Computed values

Compound; Space group; Functional; Mass per unit volume [g/cm3]; Formation energy with respect to competing phases [meV/atom]; Cohesive energy of the solid [eV atom⁻¹]; DOS at the Fermi level [per eV per atom]
Mo6FeCo2B6; Immm; r2SCAN; 8.83; 27; 6.11; 0.46